First-principles data

When the Zr2Cu2Si3 (114) surface (P4/nmm) is calculated with r2SCAN, the workfunction is 4.23 eV. We ran PBEsol on the (20-21) surface of TiS (P63/mmc) and found that its workfunction is 3.42 eV. We ran r2SCAN on the TiCoB3 (131) surface (Cmcm) (nonmagnetic calculation) and found that its workfunction is 4.80 eV. We ran r2SCAN on the (102) surface of InAsTe3 (P21/c) and found that its workfunction is 5.19 eV. We ran r2SCAN on the LuNi2Si2 (105) surface (I4/mmm) (nonmagnetic calculation) and found that its workfunction is 4.00 eV. When the La2MgRu2 (100) surface (P4/mbm) is calculated with r2SCAN, the workfunction is 3.18 eV. We ran r2SCAN on the (211) surface of Nb5Ge3 (I4/mcm) and found that its workfunction is 4.26 eV. Measurements on TaB2 (P6/mmm) find a work function of 4.06 eV (extrapolated to 0 K from linear high-temperature dependence). We ran r2SCAN on the (11-22) surface of AlB2-type TaB2 (P6/mmm) and found that its workfunction is 4.29 eV. When the Ta5N6 (0001) surface (P6_3/mcm) is calculated with r2SCAN, the workfunction is 3.80 eV. We ran r2SCAN on the (201) surface of Y3TaN4 (Cmmm) and found that its workfunction is 1.61 eV. When the Fe6Ga (21-37) surface (R-3m) is calculated with r2SCAN, the workfunction is 4.06 eV. When the YCu2Ga3 (21-31) surface (P6/mmm) is calculated with r2SCAN+rVV10, the workfunction is 4.27 eV. When the Lu2FeAl3 (01-12) surface (R-3m) is calculated with r2SCAN, the workfunction is 3.65 eV. We ran r2SCAN on the Ca2Pd3Ge (0001) surface (R-3m) and found that its workfunction is 2.73 eV. When the Mo3N2 (10-17) surface (R-3m) is calculated with PBEsol, the workfunction is 4.29 eV. We ran r2SCAN on the Sc2OsZn (311) surface (Fm-3m) and found that its workfunction is 3.54 eV. We ran r2SCAN on the CaAl4 (110) surface (I4/mmm) and found that its workfunction is 3.92 eV. We ran r2SCAN on the Pd15InBi4 (115) surface (P4/mmm) and found that its workfunction is 4.50 eV. We ran r2SCAN+rVV10 on the (031) surface of Ca3Ni2Ga9 (Immm) (no spin) and found that its workfunction is 3.67 eV. We ran r2SCAN on the (01-12) surface of ZrTa2C3 (P-3m1) and found that its workfunction is 3.36 eV. We ran r2SCAN on the Sc4NiCuSi6 (110) surface (Fmm2) (nonmagnetic calculation) and found that its workfunction is 4.24 eV. When the La2Co (10-1) surface (C2/m) (nonmagnetic calculation) is calculated with r2SCAN, the workfunction is 2.44 eV. We ran r2SCAN on the Sr2W2N5 (001) surface (C2/m) and found that its workfunction is 1.96 eV. We ran PBEsol on the Sc3SnB (110) surface (Pm-3m) and found that its workfunction is 2.58 eV.